Within DFT-HSE06, Ru-site Pd ($\mathrm{Pd_{Ru}}$) in tetragonal RuV$_{5}$Ge$_{2}$ (P$\bar{4}$m2) (site fraction 1/4) is found to have a density of states within about 0.4 eV of the Fermi energy of 0.445 states/eV per atom.